Task: estimate the TASK result for substitutional nitrogen (N_O) near the interface in an amorphous SiO₂-on-InGaZnO₄ stack, both layers amorphous (1.1 Å into the amorphous InGaZnO4 from interface 2) (remark: one site in one model; one charge is only metastable; the glass itself may hold the carrier; includes a wider rearrangement of the stack; the same calculation in HSE06 missed its lab check).
Answer: transition level above valence band of amorphous InGaZnO4 (+3/+2) -0.73 eV and transition level above valence band of amorphous InGaZnO4 (+1/0) -0.55 eV